Computed values

crystal & case & theory & remark & result \\
\hline
(CH$_{3}$)$_{3}$CNH$_{2}$ adsorbate on Ru(0001) precovered with acetylacetonate (acac) at an areal density of 2.5 nm⁻² & 1.59 nm² cell, acac: acetylacetonate & r2SCAN+rVV10//rev-vdW-DF2 & the same calculation in rev-vdW-DF2 missed its lab check on clean surfaces & surface binding energy of the adsorbate, E$_{b}$ (negative if bound) -1.08 eV \\
Ru(EtCp)2 adsorbed on bare anatase TiO2(101) & coverage 0.52 per nm², intact & HSE06-D3//r2SCAN+rVV10 & not checked against measurements & adsorption energy, negative when adsorption is favourable -1.13 eV \\
AlMe2(OiPr) adsorbed on Si0.5Ge0.5(100)-(2×1), with one Cl on each dimer atom & coverage 0.82 per nm², intact & r2SCAN+rVV10 & not checked against measurements; one random arrangement of the alloy; counts from the monomer, though the vapour can be largely dimers; at best metastable, as a reacted form is lower in r2SCAN+rVV10 & adsorption energy, negative when adsorption is favourable -0.52 eV \\
CH$_{3}$OH adsorbed on Mo(110) with an F precoverage of 10.7 nm⁻² & 1.12 nm² cell & RPBE//rev-vdW-DF2 & the same calculation in rev-vdW-DF2 missed its lab check on clean surfaces; the layer rearranges into a lower form than its reference & surface binding energy of the adsorbate, E$_{b}$ (negative if bound) 0.01 eV; coverage-induced change in adsorption energy from the clean surface (positive if weaker) 0.28 eV \\
HBr adsorbed on single-layer MoS$_{2}$ without a substrate & coverage 0.72 per nm², intact & RPA+rSE@PBEsol//r2SCAN+rVV10 & not checked against measurements & adsorption energy, negative when adsorption is favourable -0.15 eV \\
SiHCl$_{3}$ on an otherwise clean Cu(111) surface & coverage 1.14 per nm², intact & rev-vdW-DF2 & the same calculation in r2SCAN+rVV10 missed its lab check; at best metastable, as a reacted form is lower in r2SCAN+rVV10 & adsorption energy, negative when adsorption is favourable -0.37 eV \\
CH$_{2}$ on fluorinated α-Al$_{2}$O$_{3}$(0001) with 15.3 bridging F/nm² & coverage 0.73 per nm², intact & r2SCAN+rVV10 & not checked against measurements; at best metastable, as a reacted form is lower in r2SCAN+rVV10; a bond of the surface opens & adsorption energy, negative when adsorption is favourable -0.13 eV \\
aniline adsorbed on hydroxylated monoclinic ZrO2(-111), with 4.5 bridging OH per nm² & coverage 0.75 per nm², intact & RPBE-D3//r2SCAN+rVV10 & not checked against measurements; a bond of the surface opens & adsorption energy, negative when adsorption is favourable -1.35 eV \\